Calculations on trigonal Mg2CdZn3O6 in P3m1, #156 with PBE (remark: doubtful: it includes the strain energy of another functional's geometry) yield a heat of formation of -1.80 eV/atom. Calculations on hexagonal CoCu in P-6m2, #187 with optB86b-vdW (remark: doubtful: it includes the strain energy of another functional's geometry) yield a heat of formation of 0.16 eV/atom. With PBE, we obtain for LuScGeSiO7 in P1 (remark: doubtful: it includes the strain energy of another functional's geometry) a heat of formation of -2.81 eV/atom. Calculations on a 2D sheet of La3LuTe12 with PBE yield a heat of formation of -1.01 eV/atom. With LDA, we obtain for trigonal HfSTe in P3m1, #156 (remark: doubtful: it includes the strain energy of another functional's geometry) a heat of formation of -1.24 eV/atom. Calculations on rhombohedral ScAl2BiO6 in R3, #146 with SCAN yield a heat of formation of -2.92 eV/atom. Calculations on trigonal ordered Hf0.5Ti0.5SiC2 in P3m1, #156 with PBE yield a heat of formation of -0.08 eV/atom. Calculations on orthorhombic Cu2SeSO8 in Amm2, #38 with MACE-MPA-0 (machine-learned potential) yield a heat of formation of -0.94 eV/atom.